Simulation summary

| Compound | Symmetry | System | Theory | Remark | Result |
|---|---|---|---|---|---|
| m-hafnium oxide | - | Ba on the Hf site complexed with an O vacancy (Ba_Hf–V_O), on O bonded to 3 Hf at 2.08 Å on average, magnetization 0 μB per cell at charge 0 and 1 μB per cell at charge -1 | HISS | the host also self-traps holes; such values missed their lab check | vertical emission energy for radiative capture of a hole by the defect in charge state -1 3.94 eV |
| alpha-alumina | - | As on the O site (As_O), total magnetic moment 1 μB for q = 0 and 0 μB for q = -1 | r2SCAN | such energies were too low in their lab check | vertical transition energy for radiative electron capture, initial charge state 0 2.08 eV; vertical defect-to-conduction-band transition energy, initial charge -1 4.37 eV; vertical emission energy for radiative capture of a hole by the defect in charge state -1 2.78 eV; Franck-Condon photoionization energy for hole release from charge 0 5.07 eV |
| monoclinic ZrO2 | P21/c | Cu on Zr's site, net spin 1 μB at charge -2 and 0 μB at charge -3 | DD-r²SCAN | such values missed their lab check | vertical transition energy for radiative electron capture, initial charge state -2 0.21 eV; vertical defect-to-conduction-band transition energy, initial charge -3 2.42 eV |